formula; space group; system; measured; method; result
calcite-type VBO3; R-3c; -; -; r2SCAN+U with the gap of HSE06, with independent particles; "film extinction coefficient at 193 nm 0.45; film RI at 193 nm 2.11"
HfZr4C4; I4/m; -; -; r2SCAN; magnetic moment per atom 0.0 μ_B/atom
(02-27) Ba3Lu4O9 surface; R32; -; -; r2SCAN; E_surf 1.1 J/m²
AgZn3InS5; P1; -; -; strained cells' stresses (r2SCAN); longitudinal elastic modulus (AMSET input) 104 GPa
ScCo2; Fd-3m; -; band gap = 0 eV (MgCu2 type, a metal, no gap); r2SCAN+DMFT at 600 K with a fixed double counting; "daylight transmittance of a 10 nm film of the metal from dynamical mean-field theory 21 %; Eg from paramagnetic DMFT optics 0.0 eV; conductivity spectral weight from 0 to 0.5 eV in DMFT, normalised to its band-theory value 102 %; α_DMFT(λ = 5000 nm) 27.8 per μm; DMFT reflectance at 5000 nm 84 %; α_sol (flat surface, DMFT) 34.9 %"
CrO(PO4); P4/n; -; -; r2SCAN+U+rVV10; "four-phonon contribution to the total scattering rate of heat-carrying phonons at 300 K (BTE, r2SCAN+U) 6.2 %; thermal-conductivity-weighted median phonon mean free path Λ50 at 300 K (Boltzmann transport, r2SCAN with Hubbard U) 56.1 nm"
macedonite (lead titanate); -; gap: HSE06; -; the Bethe-Salpeter equation (on r2SCAN's bands); "BSE binding energy of the lowest singlet exciton 0.333 eV; energy of the first bright exciton relative to the lowest singlet exciton 113 meV; E(first non-dark singlet) − E(S1) 113 meV; total oscillator strength density of the lowest-lying bright exciton 3.15 per nm³; lowest bright exciton oscillator strength for optimally polarised light 4.7 per nm³; energy of the lowest singlet exciton relative to the lowest triplet 7.5 meV"
(1 0 0) ZnSc2S4 surface; Fd-3m; -; -; r2SCAN; E_surf 0.6 J/m²